the transition state of the gas-phase protolysis Nb(NH2)F4 + NH3 → Nb(NH2)2F3 + HF, singlet path by ωB97X-D3(BJ) => H-F distance (forming bond) 0.96 Å, H-F Mayer bond order (forming bond) 0.87
product complex of RhF6 + (CH3)2NNH2 → Rh(CH3N(CH3)NH)F5 + HF (gas-phase protolysis), total spin 3/2 by ωB97X-D3(BJ) => H-F distance (bond that the reaction forms) 0.97 Å, H-F Mayer bond order (bond that the reaction forms) 0.85
WOF4···SiH2Cl2 precursor complex on the gas-phase silylation pathway to WO(SiHCl2)F3 + HF, 2S+1 = 1 by ωB97X-D3(BJ) => H-F distance (bond that the reaction forms) 2.77 Å, H-F Mayer bond order (bond that the reaction forms) 0.00
TS of the protolysis Mo(OH)3F3(g) + H2O(g) → Mo(OH)4F2(g) + HF(g), on the S = 0 spin surface by ωB97X-D3(BJ) => H-F distance (forming bond) 1.00 Å, H-F Mayer bond order (forming bond) 0.74
homogeneous gas-phase silylation step ZrF4 + SiHCl3 → Zr(SiCl3)F3 + HF by ωB97X-D3(BJ) => H-F distance (new bond in the second product) 0.93 Å, H-F Mayer bond order (new bond in the second product) 0.97